Compound & Symmetry & System & Functional & Remark & Result \\
\hline
orthorhombic IrPt & Pmma & at the lattice parameters of CoPt & r2SCAN & - & lowest zone-center optical phonon frequency (negative if imaginary) 93.36 1/cm \\
monoclinic BaPbHfZrO$_{6}$ & Cm & - & r2SCAN & - & theoretical density 8.056 g/cm3; average nearest-neighbor distance 2.162 Å; a 10.22 Å; b 5.900 Å; unit-cell edge length c 5.959 Å; interaxial angle β in the conventional cell 125.4 degrees \\
K2ThGeSeS3 & Pm & - & r2SCAN & - & average Ge-site bond length (6 nearest neighbors) 2.838 Å \\
rhombohedral Mo$_{2}$SSe$_{2}$Te & R3m & ε$_{biax}$ = -1.2% in the (0001) plane & MACE-MPA-0+D3(BJ) (machine-learned potential) & - & elastic strain energy 3.426 meV per atom; mean in-plane stress (negative in compression) -2.311 GPa \\
tetragonal Li$_{2}$MgZnAs$_{2}$ & P$\bar{4}$m2 & - & PBEsol & - & atomic volume 18.3 Å³/atom \\
orthorhombic Ca$_{2}$MgAsSb & Cmc2$_{1}$ & P = 6 GPa & revM11 & - & computed lowest direct bandgap 6.117 eV \\
rhombohedral AlZn$_{3}$ & R$\bar{3}$m & +3% biaxial strain parallel to (0001), zero out-of-plane strain & r2SCAN & - & DOS within ~0.2 eV of E$_{F}$ 0.279 states/eV per atom; avg. Fermi velocity v$_{F}$ 14.38 10⁵ m/s; mean in-plane stress (negative in compression) 4.760 GPa \\
orthorhombic Hf$_{2}$PdSi$_{2}$ & Immm & - & vdW-DF2 & - & DOS within ~0.2 eV of E$_{F}$ 0.622 states/eV per atom \\
cubic LiBa$_{4}$B$_{3}$N$_{6}$ & Im$\bar{3}$m & - & PBEsol & without LO-TO splitting & highest phonon wavenumber at q = 0 (without LO–TO splitting) 1625 1/cm \\
orthorhombic Mn$_{4}$Fe$_{3}$Ni & Fmm2 & - & MEAM (force field) & - & atomic volume 12.0 Å³/atom \\
monoclinic CaBiSbF$_{8}$ & Cm & - & rVV10 & - & isotropic aggregate V$_{S}$ 1.846 km s⁻¹; Debye temperature from elastic wave velocities 247.0 K \\
ScZr2Al & P4/mmm & - & HSE12 & - & elastic stiffness constant C$_{33}$ 133.4 GPa; elastic stiffness constant C$_{44}$ 59.30 GPa; polycrystalline Poisson's ratio ν (Hill average) 0.304; longitudinal sound velocity v$_{l}$ (polycrystalline) 5.357 km s⁻¹; isotropic aggregate V$_{S}$ 2.845 km s⁻¹; Debye temperature from elastic wave velocities 343.0 K \\
Mn5Sn & Cmmm & - & PBEsol & without LO-TO splitting & highest phonon wavenumber at q = 0 (without LO–TO splitting) 298 1/cm \\
Ta3Ru4Al & Cmmm & - & AM05 & doubtful: it includes the strain energy of another functional's geometry & formation enthalpy -0.46 eV atom⁻¹ \\
hexagonal TiGaB & P$\bar{6}$m2 & ε$_{biax}$ = +0.5% in the (0001) plane & LDA & - & DOS within ~0.2 eV of E$_{F}$ 0.167 states/eV per atom; avg. Fermi velocity v$_{F}$ 3.150 10⁵ m/s; elastic strain energy 0.882 meV per atom; mean in-plane stress (negative in compression) 2.294 GPa \\
monoclinic palladium diselenide & P2$_{1}$/c & ε$_{biax}$ = +2% in the (001) plane & LDA & - & lowest zone-center optical phonon frequency (negative if imaginary) 55.82 1/cm \\
hexagonal PdCu$_{5}$ & P$\bar{6}$2m & at the lattice parameters of PdZn$_{5}$ & HSE06 & - & computed energy band gap 0.00 eV \\
monoclinic InGa$_{3}$Sb$_{3}$As & Pm & - & HSE06 & - & formation enthalpy -0.27 eV atom⁻¹ \\
orthorhombic Sr$_{2}$CdSi & Amm2 & - & PBEsol & - & formation enthalpy -0.33 eV atom⁻¹ \\
tetragonal CaMgSb & I4/mmm & - & SCAN & - & computed energy band gap 0.00 eV \\
Cd5SSeTe3 & No. 160 & - & r2SCAN & - & lowest zone-center optical phonon frequency (negative if imaginary) 21.21 1/cm \\
tetragonal Ti$_{3}$IrCo$_{2}$ & P4/mmm & - & PET-OMat-S (machine-learned potential) & - & lowest zone-center optical phonon frequency (negative if imaginary) 85.12 1/cm \\
ScAg2Zn3 & P6/mmm & on the lattice of ScPd2Zn3 & HSE06 & - & computed energy band gap 0.00 eV \\
tetragonal Sr$_{2}$NbO$_{4}$ & I4/mmm & - & MACE-MPA-0 (machine-learned potential) & - & elastic stiffness constant C$_{44}$ 41.13 GPa; polycrystalline Poisson's ratio ν (Hill average) 0.311; longitudinal sound velocity v$_{l}$ (polycrystalline) 5.947 km s⁻¹; isotropic aggregate V$_{S}$ 3.115 km s⁻¹; Debye temperature from elastic wave velocities 420.6 K \\
rhombohedral rhenium triboride & R$\bar{3}$m & - & r2SCAN & - & a 5.167 Å; unit-cell edge length c 9.396 Å; theoretical density 10.03 g/cm3; average nearest-neighbor distance 1.832 Å \\
ZnInAsSe & R3m & - & PBEsol+D3 & - & elastic stiffness constant C$_{33}$ 111.3 GPa; elastic stiffness constant C$_{44}$ 22.72 GPa; polycrystalline Poisson's ratio ν (Hill average) 0.326; longitudinal sound velocity v$_{l}$ (polycrystalline) 4.233 km s⁻¹; isotropic aggregate V$_{S}$ 2.151 km s⁻¹; Debye temperature from elastic wave velocities 244.5 K \\
Pb3Zn2Te5 & I-4m2 & - & LDA & doubtful: it includes the strain energy of another functional's geometry & formation enthalpy -0.10 eV atom⁻¹ \\
scheelite-type BaWO4 & I41/a & +1% biaxial strain in the (001) plane & r2SCAN & - & atomic volume 17.0 Å³/atom \\
orthorhombic VWRhNi & Pmmm & at the lattice parameters of VWRhPt & LDA & - & DOS within ~0.2 eV of E$_{F}$ 0.756 states/eV per atom; avg. Fermi velocity v$_{F}$ 4.127 10⁵ m/s; highest spin moment of any atom 0.000 μB \\
tetragonal ZrPd$_{2}$Au & I4/mmm & - & r2SCAN & without LO-TO splitting & highest phonon wavenumber at q = 0 (without LO–TO splitting) 177 1/cm \\
Y2Ni4Si2AsP & Amm2 & - & PBEsol & - & formation enthalpy -0.99 eV atom⁻¹ \\
trigonal ZnHgTe$_{2}$ & P3m1 & ε$_{biax}$ = +3% in the (11$\bar{2}$0) plane & r2SCAN+SOC & doubtful: so small a gap may close between the k-points & computed energy band gap 0.02 eV \\